DFT results

Compound	Case	Functional	Remark	Result
gas-phase reaction HfCl4 + Si(NH2)4 → Hf(NH2)Cl3 + SiCl(NH2)3	second reactant: a molecular model of an amino group; surface modeled: silicon nitride	PBE0-D3(BJ)//ωB97X-D3(BJ)	not checked against measurements; the saddle lies below the separated products; another of the model's groups binds in the highest saddle, which may lie too low	activation enthalpy at 298 K (from separated reactants, singlet path) -29.3 kJ/mol
gas-phase reaction Zr(OtBu)4 + H2S → Zr(OtBu)3(SH) + tBuOH	-	ωB97M-V//PBE0-D3(BJ)	not checked against measurements; the saddle lies below the separated products; the barrier from the reactants' complex may be much higher	activation enthalpy at 298 K (one step, from separated reactants) 6.8 kJ/mol; Gibbs energy of activation at 298 K and 1 bar (one step, from separated reactants) 66 kJ/mol; Gibbs energy of activation at 500 K and 1 bar (one step, from separated reactants) 106 kJ/mol; Gibbs energy of activation at 700 K and 1 bar (one step, from separated reactants) 146 kJ/mol
the gas-phase reaction Ru(hfac)2(CO)2 + H2 → RuH(hfac)(CO)2 + Hhfac	hfac: hexafluoroacetylacetonato	ωB97M-V	not checked against measurements; the saddle lies below the separated products; oxidative addition wasn't searched	activation enthalpy at 298 K (one step, from separated reactants) 73.8 kJ/mol; Gibbs energy of activation at 298 K and 1 bar (one step, from separated reactants) 109 kJ/mol; Gibbs energy of activation at 500 K and 1 bar (one step, from separated reactants) 135 kJ/mol; Gibbs energy of activation at 700 K and 1 bar (one step, from separated reactants) 161 kJ/mol; activation entropy at 298 K and 1 bar (one step, from separated reactants) -119 J/(mol K)
gas-phase ligand exchange between GeCl₄ and SiH₂Cl₂ to form GeHCl₃ and SiHCl₃	-	r2SCAN-D4//ωB97X-D3(BJ)	not checked against measurements	activation enthalpy at 298 K (from separated reactants, singlet path) 149.5 kJ/mol